Calculated properties

Calculations on Cl at the O position (site 3 of 4) in Cu4InGa3O8 (space group P-3m1) (dopant: Cl, 4.17%) with DFT (PBEsol) yield a unit-cell edge length a of 3.052 Å, a cell length c of 23.13 Å, an average distance from the dopant atom to the nearest neighboring atom of 2.131 Å and a per-atom volume change ΔV/V0 of 0.951 %.
Calculations on tin(IV) sulfide (SnS2) (space group Fd-3m) with DFT (PBE) yield a unit-cell edge length a of 10.55 Å, a mass density of 4.136 g/cc, a ⟨dNN⟩ of 2.603 Å and an average distance d_avg from S to the 3 nearest atoms of 2.603 Å. Measurements on SnS2 (P-3m1) find a density of 4.5 g/cm³ (288 to 298 K).